DFT results

- polar orthorhombic (Pca21) HfO2 with Sc on 3.12% of the cation sites and Ta on 3.12% of the cation sites, stress-free, one quasi-random Hf30ScTaO64 cell, single domain, axis 1 the long one and 3 along the polarization as counted from fluorite: DFT-r2SCAN (remark: not checked against measurements) piezoelectric charge coefficient (d33) -1.5 pm/V, piezoelectric charge coefficient (d31) -4.0 pm/V, piezoelectric charge coefficient (d32) -1.7 pm/V, piezoelectric charge coefficient (d15) -3.4 pm/V, piezoelectric charge coefficient (d24) 6.6 pm/V, film piezoelectric modulus d33,f under substrate clamping, along c -3.12 pm/V
- H-covered pseudomorphic Si0.5Ge0.5(001)-2×1 with the in-plane lattice of Si, film strain −2.0%, reaction PH3(g) + H* → PH2* + H2(g) (exchange with a surface group; the two bonds swap partners) at a surface Si atom, 2.36 nm² cell: transition-state theory on RPBE//r²SCAN+rVV10 (remark: not checked against measurements; one random arrangement of the alloy) common logarithm of the barrier-crossing frequency per free site, in s⁻¹, from the gas at 1 Torr and 400 °C -14.1, common logarithm of the barrier-crossing frequency per free site, in s⁻¹, from the gas at 1 Torr and 600 °C -10.2, common logarithm of the barrier-crossing frequency per free site, in s⁻¹, from the gas at 1 Torr and 800 °C -7.6, common logarithm of the barrier-crossing frequency per free site, in s⁻¹, from the gas at 1 Torr and 1000 °C -5.8
- amorphous In-Ga-Zn oxide (In:Ga:Zn = 1:2:1), In atom (neighbours O at 2.06, 2.09, 2.17, 2.19 and 2.24 Å; nearest metal Ga at 2.71 Å; 4.98 Å from the defect) at an O vacancy (charge +1; the missing O was bonded to 1 Ga and 3 Zn; nearest metals Zn at 1.8 Å, Zn at 1.8 Å, Zn at 2.1 Å, Ga at 2.7 Å and In at 3.5 Å): HSE06 on r²SCAN geometries (remark: a learned potential made the glass; it may ionize in a larger cell; this form is never the stable one in HSE06) s-projected atomic spin population (PAW sphere) 0.004 electrons, on-site p spin magnetisation within the PAW radius 0.001 electrons, local d spin magnetization in the PAW sphere 0.000 electrons
- reaction [Ni(H2O)6]²⁺ + C3H4N2 ⇌ [Ni(C3H4N2)(H2O)5]²⁺ + H2O in aqueous solution, ligand, in any protonation state: imidazole: r²SCAN-D4/SMD//B3LYP-D4 with no outer waters (remark: the same calculation in ωB97M-V/SMD missed its lab check; the method's mean absolute error on like measurements is 8.8 log units) binding constant expressed as log10 K at 25 °C 5.8
- MgCu2 Laves phase, (001) top surface, current along [110], single crystal with fully diffuse surfaces: r²SCAN + a Boltzmann size-effect model (remark: not checked against measurements; its bulk resistivity comes from a calculation that missed its lab check) ρ_film (5 nm, 295 K) 9.94 micro-ohm cm, ρ_film (10 nm, 295 K) 7.66 micro-ohm cm, ρ_film (20 nm, 295 K) 6.25 micro-ohm cm
- wurtzite AlN (P63mc), Be on Al's site, charge -1, no free-carrier scattering, 1e20 defects/cm³, 300 K, relaxation-time approximation: PBEsol (partly with r²SCAN force constants) + T-matrix and Boltzmann transport (remark: the same calculation in r2SCAN missed its lab check on dopants that give free carriers; the defect's scattering is probably a little low) frequency below which phonons contribute 50% of κ_L 4.3 THz, phonon mean free path (MFP) at which cumulative κ reaches 50% of the total 370 nm
- amorphous oxide with a metal composition of In:Ga:Zn = 2:1:2, O atom (of a hydroxyl; neighbours Zn at 2.04 Å (which has 4 O), In at 2.23 Å (5 O), In at 2.41 Å (4 O); H at 0.984 Å; 0.98 Å from the defect) at interstitial H (charge -1; as a hydroxyl; nearest metals Zn at 2.6 Å, In at 2.7 Å, In at 2.7 Å, Zn at 2.9 Å and In at 2.9 Å): DFT-r2SCAN (remark: not checked against measurements; a learned potential made the glass; it may ionize in a larger cell; metals trap two of the electrons, and in HSE06 such forms are almost never as stable as charge +1; without the cell's charged background, about 0.2 eV higher per unit of positive charge; with the core hole its sign may differ) O 1s binding energy shift in the initial-state approximation, relative to the O mean in the pristine film 0.65 eV, O 1s BE shift (initial state only, same atom, defective minus pristine) 0.07 eV
- reaction Ni(iPr-amd)2* → Ni(CH3CH(CH3)NC(CH3)NC(CH3)CH3)(iPr-amd)* + H* on Al/Ni-terminated NiAl(110) precovered with 0.6 iPr-amd per nm², 1.64 nm² cell, iPr-amd: N,N'-diisopropylacetamidinate: rev-vdW-DF2 carbon-hydrogen distance in the activated complex (bond being broken) 1.83 Å, imaginary frequency of the transition state (magnitude, rigid slab) 460 1/cm, Bader charge on the adsorbate in the transition state (net) -0.06 e, zero-point energy correction to the forward activation energy -0.20 eV
- beryllium-doped InAs (F-43m) with a dopant concentration of 5.6×10²⁰ atoms/cm³ (3.12% of the indium replaced), periodic array of neutral dopants, at the undoped r2SCAN+rVV10 lattice, no spin-orbit coupling: DFT-r2SCAN (remark: the same calculation in HSE06 missed its lab check) upward shift of the absorption onset energy 0.427 eV, optical effective mass of holes m*_opt 0.487 m₀, unscreened Drude plasma energy 1.25 eV
- the gas-phase reaction Ir(dmae)3 → Ir(dmae)2 + dmae, dmae: 2-dimethylaminoethoxo: a collision-limit estimate on ωB97M(2)//PBE0-D3(BJ) (remark: not checked against measurements; the functionals disagree widely) upper-bound log10 k(p→∞) at 200 °C, with k in s⁻¹ -3.7, upper-bound log10 k(p→∞) at 300 °C, with k in s⁻¹ 0.9, upper-bound log10 k(p→∞) at 400 °C, with k in s⁻¹ 4.1
- a-Si:H supercell of composition H12Si108 (hydrogen atomic fraction 10%), reaction Si-H + H2 → Si-H + H2 of one molecule with one Si-H bond, at one 1.49 Å bond picked as typical, with the attacked Si bonded to 1 H and 3 Si, and the leaving H to 1 Si: r²SCAN+rVV10 (remark: a learned potential made the glass; some cells of the glass have a lower form; an exchange, so it measures only a rearrangement of the glass) ΔE_ZPE for the reaction of the free gas with the empty glass, with the by-product removed to the gas phase 0.00 eV
- hydroxylated (101) face of α-cristobalite SiO2 with 4.9 OH nm⁻² present as single silanols, band of the rock of CH3 bonded to C (the 2nd highest in wavenumber of 4 such; 4 modes per cell) at the reacting site after the step O-H* + Mo(NtBu)2(NMe2)2 → O-Mo(NtBu)2(NMe2)* + HNMe2, 1.6 nm² cell: DFT-PBEsol (remark: such values missed their lab check in r2SCAN+rVV10; the product may have lower forms) intensity-weighted centroid of the harmonic frequencies 997 1/cm